First-principles data

Q: What does r²SCAN on HSE06 geometries give for Au on Si's site next to interstitial F in diamond cubic Si (space group Fd-3m) (charge -1, spin 1/2, about Cs symmetry, nucleus: Si with 4 Si at 2.36 Å, 3.8 Å from the atom with the most spin, mean of 2 alike) (remark: sensitive to the k-mesh; rough, as it's sensitive to the k-mesh; the isotropic part lacks core polarization)?
A: The isotropic ²⁹Si hyperfine coupling a is -19.4 MHz and the axial ²⁹Si hyperfine coupling b (A∥ = a + 2b) is -2.30 MHz.